Computed values

rhombohedral LaAlO3(10-14)/cubic CeO2(110) / r2SCAN+rVV10 with HSE06 band edges / valence band offset (film relative to the substrate): 0.145 eV / conduction band offset (film relative to the substrate): 1.91 eV
dysprosium ruthenium silicide (DyRu2Si2) in I4/mmm, #139 / DFT-r2SCAN (remark: 4f levels left out) / computed energy band gap: 0.0 eV